HfZr3NbN5 (R3m)
functional: PBEsol+DMFT
maximum long-time d-shell magnetic moment in the paramagnetic phase: 0.088 μB
highest instantaneous on-site magnetic moment of the d electrons: 1.606 μB

Na2CoSe2 (Ibam, #72), neutral Se-on-Co antisite, periodic cell with 30 atoms
functional: PBEsol+DMFT
remark: not the ground state
maximum long-time d-shell magnetic moment in the paramagnetic phase: 1.758 μB
highest instantaneous on-site magnetic moment of the d electrons: 2.035 μB

Ru6NiCu2Al5 (P4mm)
functional: PBEsol+DMFT
maximum long-time d-shell magnetic moment in the paramagnetic phase: 0.315 μB
highest instantaneous on-site magnetic moment of the d electrons: 1.522 μB

cubic BaNbO3, Cs incorporated on the Ba sublattice, 1 out of 8
functional: PBEsol+DMFT
maximum long-time d-shell magnetic moment in the paramagnetic phase: 0.133 μB
highest instantaneous on-site magnetic moment of the d electrons: 1.469 μB

Hf6MnAs2 (P31m), neutral Mn-on-Hf antisite (14-fold site), 27-atom cell
functional: PBEsol+DMFT
maximum long-time d-shell magnetic moment in the paramagnetic phase: 1.828 μB
highest instantaneous on-site magnetic moment of the d electrons: 2.624 μB

B3 ZnO, Ni incorporated on the Zn sublattice, 1 out of 27
functional: PBEsol+DMFT
maximum long-time d-shell magnetic moment in the paramagnetic phase: 1.897 μB
highest instantaneous on-site magnetic moment of the d electrons: 1.927 μB

Ni4Cu (I4/mmm, #139)
functional: PBEsol+DMFT
maximum long-time d-shell magnetic moment in the paramagnetic phase: 0.302 μB
highest instantaneous on-site magnetic moment of the d electrons: 1.033 μB
mass enhancement factor: 2.194

MgAgAs-type TiPtGe
functional: PBEsol+DMFT
maximum long-time d-shell magnetic moment in the paramagnetic phase: 0.000 μB
highest instantaneous on-site magnetic moment of the d electrons: 1.573 μB